Calculations on the reaction RhCl(CO)2* → RhCl(CO)* + CO* on Rh(111) precovered with 6.0 CH3 per nm² (1.01 nm² cell) with rev-vdW-DF2 (remark: the barrier may be too high, as the path starts above the reactants' lowest state; the layer rearranges into a higher form than its reference, and a lower one may exist; the search may have missed a lower arrangement of the layer) yield a Rh-C distance in the transition state (breaking bond) of 2.45 Å, a magnitude of the transition state's imaginary frequency (rigid slab) of 153 cm-1, a net Bader charge on the adsorbate in the transition state of -0.73 e and a zero-point correction to the forward barrier of -0.04 eV.